DFT results

| compound | space group | functional | remark | static permittivity | experimental value |
|---|---|---|---|---|---|
| tetragonal ordered Ba0.75Sr2.25AlO4F | P422 | r2SCAN meta-GGA | - | 14.7 | - |
| MgAs2O4 | P42/mbc | r2SCAN meta-GGA | - | 8.0 | - |
| rhombohedral Al3Ba3P5 | R-3c | r²SCAN and r²SCAN+rVV10 | - | 15.5 | - |
| rhombohedral Sr6N2Te3 | R-3c | r²SCAN and r²SCAN+rVV10 | - | 13.8 | - |
| B3AsO6 | C2 | r2SCAN meta-GGA | - | 14.4 | - |
| tetragonal AgTlI2 | I4/mcm | r²SCAN and r²SCAN+rVV10 | - | 17.1 | - |
| orthorhombic Rb2S5 | P212121 | r²SCAN and r²SCAN+rVV10 | - | 6.2 | - |
| tetragonal TiMg2O4 | - | r2SCAN meta-GGA | - | 14.9 | TiMg2O4 (Fd-3m): static permittivity = 14.2 (ceramic, at microwave frequency) |
| hexagonal Li2B10H10 | P6422 | r2SCAN meta-GGA | - | 4.5 | - |
| monoclinic MgCuLaSe3 | P21/m | r2SCAN meta-GGA | - | 17.5 | - |
| orthorhombic Mn2MgSe3 | Immm | r²SCAN and PBEsol+U | - | 23.0 | - |
| monoclinic AlGa2AsTe3 | Cm | r²SCAN and r²SCAN+rVV10 | - | 12.4 | - |
| hexagonal SnCuHo3S7 | P63 | r2SCAN meta-GGA | - | 15.5 | - |
| monoclinic CoCaAs2O7 | P21/c | r²SCAN+U and HSE06 | - | 8.4 | - |
| monoclinic Mo5UO16 | - | r²SCAN+U and HSE06 | - | 15.7 | - |
| orthorhombic MnSbSe2Br | Pnma | r²SCAN+rVV10 and PBEsol+U | - | 27.2 | - |
| cubic MnCsF3 | Pm-3m | r²SCAN+U and HSE06 | - | 7.8 | - |
| orthorhombic Sc2SrS4 | Pnma | r2SCAN meta-GGA | - | 16.8 | - |
| hexagonal V2Ba3S7 | P63 | r²SCAN+rVV10 and PBEsol+U | - | 13.0 | - |
| monoclinic In2ZnTe2Se2 | C2 | r²SCAN and r²SCAN+rVV10 | - | 11.1 | - |
| monoclinic Cd2MgTe3 | Cc | r²SCAN and r²SCAN+rVV10 | - | 9.2 | - |
| cubic MoTl2NaF6 | Fm-3m | r²SCAN+U and HSE06 | - | 26.5 | - |
| delafossite TaCuN2 | - | r2SCAN meta-GGA | - | 138.0 | - |
| monoclinic Sc2BaSi3O10 | P21/m | r2SCAN meta-GGA | - | 10.2 | - |
| rhombohedral LaKO2 | R-3m | r2SCAN meta-GGA | - | 17.9 | - |
| hexagonal AuAgY2Se4 | P-6m2 | r²SCAN and r²SCAN+rVV10 | has imaginary modes | 9.6 | - |
| tetragonal ordered Cd0.5Zn0.5SiAs2 | I-4 | r2SCAN meta-GGA | - | 13.3 | - |
| orthorhombic Ca7GeN6 | Pbcn | r2SCAN meta-GGA | - | 18.8 | - |
| rhombohedral ordered MgTe0.5Se0.5 | R3m | r²SCAN and r²SCAN+rVV10 | - | 7.1 | - |
| triclinic Sn2FeZnO6 | P1 | r²SCAN+U and HSE06 | - | 12.7 | - |
| triclinic AuMgF5 | P-1 | r2SCAN meta-GGA | - | 4.8 | - |
| tetragonal AlIn4AgTe8 | P-42m | r²SCAN and r²SCAN+rVV10 | - | 11.9 | - |